First-principles data

- monoclinic HfRe2S3Se2Te (space group Cm), under biaxial strain of -1.6% in the (001) plane: PBE0 (remark: doubtful: the step to a band edge, which was taken from another method's bands, may not hold here) calculated direct band gap 2.124 eV
- MnPb4 (space group Fmmm), +1% biaxial strain in the (001) plane: DFT (PBEsol) (remark: not the ground state) magnetization M 0.00 μ_B/atom
- tetragonal UNI (space group P4/nmm): rVV10 (remark: doubtful) N(E) within ~0.2 eV of E_F 1.199 states/eV per atom, spin polarisation in the vicinity of the Fermi level 100 %
- Zr3Co3Zn2Hg (space group Ama2), Pm order with 67% unlike pairs: HSE06 hybrid DFT (remark: doubtful: it includes the strain energy of another functional's geometry) E_form -0.25 eV atom⁻¹
- orthorhombic La-Ag-Ni compound La2Ag3Ni (space group Pmm2): r2SCAN meta-GGA N(E) within ~0.2 eV of E_F 0.757 states/eV per atom
- CaPt6B2 (space group P6/mmm), at 3 GPa: PET-OMAD-S (machine-learned potential) mean atomic volume 15.8 Å3/atom
- rhombohedral bismuth oxide (Bi2O3) (space group R3m): rVV10 E_form -1.23 eV atom⁻¹ [experimental value: Bi2O3 (P21/c): formation enthalpy = -573.9 kJ/mol]
- ZnVO3 (space group R-3): N12 N(E) within ~0.4 eV of E_F 0.526 states/eV per atom, spin polarisation in the vicinity of the Fermi level 80.23 %, maximum site-projected spin moment 1.384 μB
- tetragonal Hf-Au compound HfAu2 (space group I4/mmm), under 3 GPa pressure: r2SCAN meta-GGA lattice constant a 3.527 Å, lattice parameter c 8.664 Å, crystallographic density D_x 17.64 g/cc, mean nearest-neighbour distance 2.880 Å, smallest first-neighbour distance of hafnium 2.884 Å, largest Hf–ligand distance in the first coordination shell 2.884 Å [experimental value: HfAu2 (MoSi2 type, I4/mmm) at ambient pressure: a = 3.52 Å]
- orthorhombic SiO2 (space group P2_12_12_1), under biaxial strain of +1% in the (001) plane: HSE06 hybrid DFT calculated band gap E_g 7.36 eV [experimental value: unstrained SiO2 (phase not stated): band gap = 9.0 eV (indirect)]
- FeIn2SnO6 (space group R3): r2SCAN meta-GGA E_form -1.68 eV atom⁻¹
- Fe3Ni5 (space group P4/mmm), at 6 GPa: r2SCAN meta-GGA N(E) within ~0.2 eV of E_F 0.590 states/eV per atom, spin polarisation in the vicinity of the Fermi level -56.93 %, maximum site-projected spin moment 2.887 μB
- monoclinic AgAlSiS4 (space group C2): rSCAN (remark: doubtful: it includes the strain energy of another functional's geometry) E_form -0.80 eV atom⁻¹
- rhombohedral cerium copper oxide (CeCuO3) (space group R-3c): r2SCAN meta-GGA mean atomic volume 11.4 Å3/atom
- monoclinic cesium mercury selenide (Cs2Hg2Se3) (space group C2/m): r2SCAN meta-GGA mean atomic volume 36.2 Å3/atom
- orthorhombic Mn-Ni compound Mn3Ni5 (space group Cmmm), ε = +2% along [010], all other strain components zero: r2SCAN meta-GGA N(E) within ~0.2 eV of E_F 0.447 states/eV per atom, spin polarisation in the vicinity of the Fermi level -31.49 %, maximum site-projected spin moment 3.668 μB